Calculated properties

Sc3Ir2Pd (P4/mmm) by r2SCAN -> L* 76, CIELAB red-green coordinate a* 4, yellowness (b*) 17, C* (CIELAB color) 17
MgHSe (C2/m) by r²SCAN+rVV10 shifted to the HSE06 gap -> refractive index approximately perpendicular to (001) at a wavelength of 589 nm 1.95, real part of the refractive index at 589 nm with the electric field 8° off the a axis 2.00, refractive index n_b at 589 nm 2.02
BaCo2(AsO4)2 (R-3) by r²SCAN+U -> effective hole mass parallel to the ab plane 9.9 mₑ
TbRbP4O12 (P2_1/c) by r2SCAN -> enthalpy of formation -2.7 eV per atom